Simulation summary

| Formula | Case | Theory | Remark | Result |
|---|---|---|---|---|
| (Sc, Sb) co-doped rutile TiO<sub>2</sub> with 2 Sc and 2 Sb on Ti sites in 8 formula units | energetically most favorable arrangement found, stress-free cell (C2/m) | r2SCAN+rVV10 | not checked against measurements | effective number of neighbours coordinating scandium 6; largest Sc displacement magnitude u<sub>max</sub> from ideal positions 0.00 Å; average Sb–ligand bond length 1.987 Å; minimum bond length around Sb 1.959 Å; effective number of neighbours coordinating antimony 6; largest Sb displacement magnitude u<sub>max</sub> from ideal positions 0.06 Å |
| amorphous Ta<sub>2</sub>O<sub>5</sub> surface bearing 4.7 OH groups per nm² | reaction C4H9S* + H2 → BuSH + H* at a full inhibitor layer of butanethiol (bound by BuSH + OH* → C4H9S* + H2O; 3.1 per nm²), surface cell area 1.27 nm², p = 10 Pa | transition-state theory on ωB97M-V//r2SCAN+rVV10 | r2SCAN+rVV10 missed its lab check on layers' densities and losses; one patch of a glass that a learned potential made; the slab has a lower form | Arrhenius activation energy for reaction from the adsorbed state (250 °C) 1.27 eV; decadic logarithm of the rate coefficient in s⁻¹ for reaction out of the adsorbed state at 250 °C -1.3; log10(k_−1/s⁻¹) for the reverse step at 250 °C 6.9; Arrhenius-form activation energy for release of the gaseous product from the surface at 250 °C 0.78 eV; 250 °C desorption rate constant of the gaseous product, as log10(k/s⁻¹) 10.4; lg of the reactive collision probability at the surface at 250 °C -14.8 |
| gaseous SiBr2I2 | name: dibromodiiodosilane | CCSD(T)//ωB97X-D3(BJ) | - | vertical ionization potential 9.62 eV |
| F in place of one Co atom in the top plane of the ferromagnetic Co(0001) surface | off-site relaxation of F | rev-vdW-DF2 | this method missed its lab check on pure metals | formation energy of substitutional F on the Co site, with μ_F from gas-phase HF − ½ H<sub>2</sub> and μ_Co from ferromagnetic bulk Co 0.44 eV; segregation energy relative to the equivalent site 4.0 Å below the surface (negative if this site is favored) -2.81 eV |
| the gas-phase reaction Ru(EtCp)(dmpd) + Si(NH2)4 → Ru(NHSi(NH2)3)(EtCp) + Hdmpd | second reactant: a molecular model of an amino group; surface modeled: silicon nitride; Hdmpd: 2,4-dimethyl-1,3-pentadiene, dmpd: 2,4-dimethylpentadienyl | PW6B95-D3(BJ)//ωB97X-D3(BJ) | not checked against measurements; the saddle lies below the separated products | H(TS) − H(separated reactants) at 298 K on the singlet (S = 0) surface 99.7 kJ mol⁻¹ |
| otherwise hydrogen-covered silicon (110) surface | reaction Si2H6(g) → Si2H5* + H* (dissociative adsorption) at two bonded surface atoms (bare Si and bare Si), 1.25 nm² supercell | HSE06-D3(BJ)//r2SCAN+rVV10 with a CCSD(T) cluster correction | r2SCAN+rVV10 missed its lab check on barriers | E<sub>a</sub> from the adsorbed state 0.40 eV; TS energy vs. separated reactants -0.11 eV; reverse activation energy 2.37 eV; maximum uphill energy along the reaction pathway, from any state to any later one 0.40 eV |
| amorphous SiO<sub>2</sub> slab bearing 4.1 OH per square nanometer of surface | band of the rock of CH3 bonded to Si (the 2nd highest in wavenumber of 3 such; one mode per cell) at the reacting site after the step O-H* + SiMe3(NMe2) → O-SiMe2(NMe2)* + CH4, 1.5 nm² surface cell | rev-vdW-DF2 | not checked against measurements; one small patch, and a learned potential made the glass; the product may have lower forms | infrared band strength per cell for out-of-plane polarisation 2.3 km/mol |
| gas-phase dissociative electron attachment e⁻ + MoOCl(OtBu) → MoCl(OtBu)⁻ + O | - | PBE0-D3(BJ)//ωB97X-D3(BJ) | not checked against measurements | thermochemical threshold at 0 K 5.06 eV |
| low-density a-InGaZnO<sub>4</sub> (ρ = 5.24 g/cm³) | Ga atom (bonded to 4 O at 1.82 to 1.89 Å) (the higher in coupling of 2 such), quenched sample no. 4, free of defects | r2SCAN with semicore states | such values missed their lab check; a learned potential made the glass | C_Q(⁷¹Ga) 15.6 MHz |
| reaction Si(CH<sub>3</sub>)<sub>4</sub>(g) + Si<sub>2</sub>H<sub>6</sub>(g) → CH<sub>3</sub>Si(CH<sub>3</sub>)<sub>2</sub>SiH<sub>3</sub>(g) + SiH<sub>3</sub>CH<sub>3</sub>(g) | - | PBE0-D3(BJ)//ωB97X-D3(BJ) | not checked against measurements | H(TS) − H(separated reactants) at 298 K on the singlet (S = 0) surface 327.6 kJ mol⁻¹ |
| amorphous In-Ga-Zn oxide (In:Ga:Zn = 4:2:3) | O atom (bonded to 2 In and 1 Ga; 3.15 Å from the defect) at an O vacancy holding two H (charge +2; as one H on metal and a hydroxyl; the missing O was bonded to 2 In and 2 Ga; nearest metals Ga at 1.8 Å, Ga at 2.2 Å, In at 2.4 Å, In at 2.5 Å and Zn at 3.5 Å) | LAK on r2SCAN geometries | such values missed their lab check; a learned potential made the glass | NQCC C_Q for ¹⁷O 5.05 MHz |
| alpha-trisilicon tetranitride | Y<sub>Si</sub> center, 6c Wyckoff site, 4 N neighbors, mean distance 1.74 Å | r2SCAN with HSE06 band edges | this method missed its lab check on levels | zero-phonon line energy E<sub>ZPL</sub> for capture of an electron by the defect with charge 0 4.35 eV; Franck-Condon shift d<sub>FC</sub> for capture of an electron by a center of charge 0 1.56 eV; emission linewidth at 300 K for electron capture by the 0 charge state 0.83 eV |
| N at the Σ9 (221)[1-10] symmetric tilt grain boundary in fcc Ir | interstitially segregated, 1.13 solute atoms per square nanometre | PBEsol+SOC + Landauer transport | the same calculation in r2SCAN missed its lab check on pure metals' clean boundaries; may not be converged | solute contribution to the specific grain boundary resistance 0.025 fΩ m²; specific resistance 0.697 fΩ m²; mean reflection coefficient for electrons 56.6 %; specific Landauer conductance (per unit area) 0.8126 ×10¹⁵ S/m² |
| diffusion of the Si vacancy in bulk MnP-type NiSi | - | DFT-PBEsol | not checked against measurements | E<sub>m</sub> 0.95 eV |
| a free-standing (001) film of 4 cation layers cut from monoclinic (P21/c) Hf0.5Zr0.5O2 | Hf and Zr in alternate planes, with 2 H2O taken up on each face per 27 Å² cell | one-shot HSE06 on r2SCAN+rVV10 orbitals and geometries | not checked against measurements; sensitive to the arrangement of H; the k-mesh can miss a band edge | electron affinity from the bulk band edge for the surface with the higher vacuum level 1.65 eV; E<sub>ea</sub> relative to the bulk conduction-band edge (face with the lower vacuum energy) 1.47 eV |
| gaseous ZnMe(nPr) | name: methyl(propyl)zinc | PBE0-D3(BJ)//ωB97X-D3(BJ) | not checked against measurements | IE_ad 8.19 eV |